Simulation summary

| formula | symmetry | case | functional | remark | surface energy γ [J m⁻²] |
|---|---|---|---|---|---|
| FeCo4Pt5 | Pmmm | (110) surface, 8.6 Å film | DFT-r2SCAN | - | 1.83 |
| (110) half-Heusler NiZrGe surface | F$\bar{4}$3m, #216 | 4.1 Å slab | DFT-PBEsol | - | 2.15 |
| Ca3Bi2Sb | P63/mcm | (10-10) surface, 14.3 Å film | r²SCAN+SOC | doubtful: it includes the strain energy of another functional's geometry | 0.61 |
| (100) tetragonal V$_{3}$Si$_{2}$ surface | P4/mbm, #127 | 6.3 Å slab | PET-MAD-S 1.6 (machine-learned potential) | - | 2.90 |
| Mg3Au2Zn2 | Cmmm | (100) surface, 10.1 Å film | optPBE-vdW | - | 0.94 |
| (0001) hexagonal Ir$_{3}$Nb surface | P6$_{3}$/mmc, #194 | 8.9 Å slab | rev-vdW-DF2 | doubtful: it includes the strain energy of another functional's geometry | 3.05 |
| (110) monoclinic SnCsSb surface | C2/m, #12 | 8.4 Å slab | vdW-DF3-opt1 | doubtful: it includes the strain energy of another functional's geometry | 0.36 |
| Co3Ag | P-6m2 | (11-20) surface, 3.9 Å film | WC | doubtful: it includes the strain energy of another functional's geometry | 2.60 |
| (001) orthorhombic MnCr$_{5}$Ta$_{6}$ surface | Immm, #71 | 13.0 Å slab | SevenNet-0 (machine-learned potential) | - | 3.02 |
| (11$\bar{2}$0) rhombohedral AlLuMgO$_{4}$ surface | R3m, #160 | 8.4 Å slab | DFT-r2SCAN | - | 1.29 |
| (110) cubic HgSr$_{2}$Ge surface | Fm$\bar{3}$m, #225 | 10.9 Å slab | AM05 | doubtful: it includes the strain energy of another functional's geometry | 0.75 |
| (110) β-Ni$_{2}$P$_{2}$O$_{7}$ surface | - | 14.9 Å slab | vdW-DF-cx | not the ground state; doubtful: it includes the strain energy of another functional's geometry | 0.79 |